DFT results

| Crystal | Space group | Theory | Mean atomic volume [Å3/atom] |
|---|---|---|---|
| ScHfZr2N4 | P2/m | DFT (r2SCAN) | 11.8 |